DFT-r2SCAN run on rock-salt ScS [Fm-3m], r2SCAN structure finished: mean Fermi velocity = 7.91 ×10⁵ m/s
r²SCAN + SOC run on intermetallic Lu2Pd2In [#127], r2SCAN structure finished: mean Fermi velocity = 5.26 ×10⁵ m/s
LAK run on 1T-Ta2CS2, r2SCAN structure (remark: without dispersion, so weakly bound layers or chains may lie too far apart) finished: mean Fermi velocity = 6.91 ×10⁵ m/s
DFT-PBEsol run on cubic Laves phase LuIr2, r2SCAN structure finished: mean Fermi velocity = 3.19 ×10⁵ m/s
r²SCAN + SOC run on molybdenum ruthenium boride Mo2RuB2 [#58], r2SCAN structure, axes c < a < b finished: mean Fermi velocity = 3.09 ×10⁵ m/s
DFT-r2SCAN run on lutetium nickel germanide LuNi2Ge2 [#139], r2SCAN structure finished: mean Fermi velocity = 5.52 ×10⁵ m/s
r²SCAN + SOC run on intermetallic YMgZn [#189], r2SCAN structure finished: mean Fermi velocity = 4.10 ×10⁵ m/s
DFT-PBEsol run on Ta2AlC MAX phase [#194], r2SCAN structure finished: mean Fermi velocity = 6.57 ×10⁵ m/s
r²SCAN + SOC run on Y3Cu4Ge4 [Immm], r2SCAN structure, axes a < b < c finished: mean Fermi velocity = 6.33 ×10⁵ m/s
DFT-r2SCAN run on intermetallic Ca3Pd [#62], r2SCAN structure, axes c < a < b finished: mean Fermi velocity = 4.12 ×10⁵ m/s
LAK run on Hf2CuGe4 [Cmcm], r2SCAN structure, axes c < a < b finished: mean Fermi velocity = 6.47 ×10⁵ m/s
r²SCAN + SOC run on InMo6S8 Chevrel phase, r2SCAN structure finished: mean Fermi velocity = 2.21 ×10⁵ m/s
DFT-r2SCAN run on strontium palladium arsenide SrPd2As2 [#139], r2SCAN structure finished: mean Fermi velocity = 7.06 ×10⁵ m/s
LAK run on ordered Mg0.75Hg0.25 [#155], r2SCAN structure finished: mean Fermi velocity = 7.57 ×10⁵ m/s
DFT-r2SCAN run on ZrAu3 [Pmmn], r2SCAN structure, axes a < c < b finished: mean Fermi velocity = 5.53 ×10⁵ m/s
LAK run on Rh2B [Pnma], r2SCAN structure, axes b < a < c finished: mean Fermi velocity = 2.82 ×10⁵ m/s